DFT results

Mg5Sc in #65 by r2SCAN meta-GGA -> width of the hyperbolic frequency range 0.00 eV, average interband dielectric loss factor ε″ over the 800–2500 nm band 45
Bi3Sr6O in #36 by r²SCAN+rVV10 -> shear elastic modulus 11.0 GPa, elastic modulus 29.0 GPa, Poisson's coefficient ν 0.32, D_calc 4.96 g cm⁻³, incompressibility K 27.3 GPa, Ranganathan–Ostoja-Starzewski anisotropy index 0.24
RhSr3C4 in #12 by r2SCAN meta-GGA -> density of electronic states at ε_F 0.28 per eV per atom
Zr2Ge in #139 by r2SCAN meta-GGA -> zirconium 4d occupation number per atom 3.1, mean energy of the filled zirconium 4d states measured from the Fermi level -1.68 eV, germanium 4s occupation number per atom 1.3, mean energy of the filled germanium 4s states measured from the Fermi level -8.77 eV, germanium 4p occupation number per atom 3.1, mean energy of the filled germanium 4p states measured from the Fermi level -2.65 eV
UBi2BaS6 in #148 by r²SCAN+rVV10 -> energy above hull (E_hull) 132 meV per atom, cohesive energy E_c 4.35 eV/atom, D_calc 5.21 g cm⁻³, formation energy with SOC -1.112 eV/atom
Tl5Nb2S4Br9 in Immm by r²SCAN+rVV10 -> EFG V_zz (Nb) 10.7 ×10²¹ V/m², (V_xx − V_yy)/V_zz at the Nb site 0.24, Nb NQCC (absolute value) 83.2 MHz, highest Nb NQR frequency 13.8 MHz, EFG V_zz (S) 18.3 ×10²¹ V/m², (V_xx − V_yy)/V_zz at the S site 0.21
Ga3Ru2NiSc3 in #189 by r2SCAN meta-GGA -> average interband dielectric loss factor ε″ over the 800–2500 nm band 48
NH4AgMoS4 in I-4 by r²SCAN+rVV10 shifted to the HSE06 gap -> calculated absorption onset relative to the band gap 0.32 eV, direct optical absorption onset E_onset at 10 μm⁻¹ 2.37 eV, α_dir(589 nm) 0.00 per μm, theoretical maximum power conversion efficiency of a 0.5 μm thick solar cell from direct absorption 13.1 %
PbS in #194 by r²SCAN+rVV10 -> hole effective mass m_h* in the (001) plane 0.22 m_e, m_h* (∥ c) 0.046 m_e [measured: PbS (Fm-3m): hole mass = 0.1 m_e (approximate); PbS (halite, Fm-3m): hole mass = 0.1 m_e (density-of-states)]
SnFe13La6 in #140 by r2SCAN meta-GGA -> lanthanum 5d occupation number per atom 2.4, mean energy of the filled lanthanum 5d states measured from the Fermi level -1.53 eV, lanthanum 4f occupation number per atom 0.1, mean energy of the filled lanthanum 4f states measured from the Fermi level -1.15 eV, iron 3d occupation number per atom 6.7, mean energy of the filled iron 3d states measured from the Fermi level -2.56 eV
C19H20O in Cmc21 by HSE06 hybrid DFT -> calculated band gap 4.38 eV
Eu2SrI6 in #162 by r²SCAN+rVV10 -> site-projected magnetic moment of Eu 6.93 μ_B
Mn3O4F2 in P21/c by r²SCAN+U -> bulk-to-shear modulus ratio 2.30, longitudinal acoustic velocity 7.16 km s⁻¹, sound velocity v_T (shear mode) 3.76 km s⁻¹, average sound speed v_avg 4.20 km s⁻¹, Debye characteristic temperature 571 K, glass limit of κ_lat 1.7 W m⁻¹ K⁻¹
ScPtAu2 in P4mm by r2SCAN meta-GGA -> unscreened free-carrier plasma energy ħω_p 5.06 eV, smallest eigenvalue of the unscreened plasma frequency tensor 4.32 eV, lowest plasmon excitation energy 10.29 eV, interband absorption edge 0.56 eV, solar energy absorption of an opaque layer 50 %, daylight transmission at 10 nm thickness 20 %
PtYAsO in #129 by HSE06 hybrid DFT -> calculated band gap including spin-orbit coupling 0.00 eV
CuFrF4 in #127 by r2SCAN meta-GGA -> ΔE_f -2.16 eV/atom